{"formula": "η-Fe5Si3", "case": "(10-12)-oriented surface", "xc": "r²SCAN", "surface energy [J/m²]": 1.80}